DFT results

When Sn substituting for Ge in Cu2GeS3 (space group Cmc21) (1 in 6) is calculated with HSE06, the substitution energy is 0.09 eV.

We ran r2SCAN on the (110) facet of PtIn5 (space group I4/mcm, tetragonal) (3.5 Å film) and found that its work function is 4.01 eV.